| Crystal | Symmetry | Functional | Density ρ [g cm⁻³] | Energy relative to competing phases [meV per atom] | Cohesive energy [eV atom⁻¹] | D(E_F) [per eV per atom] |
|---|---|---|---|---|---|---|
| Ni2Ge | Pnma | r²SCAN | 9.10 | 3 | 4.65 | 0.51 |